Simulation summary

Formula & Symmetry & Theory & Remark & ΔH$_{mix}$ relative to ScS (Fm$\bar{3}$m) and PbS (Fm$\bar{3}$m) [meV atom⁻¹] \\
\hline
ScPb$_3$S$_4$ & Pm$\bar{3}$m & vdW-DF-cx & doubtful: it includes the strain energy of another functional's geometry & 207.6 \\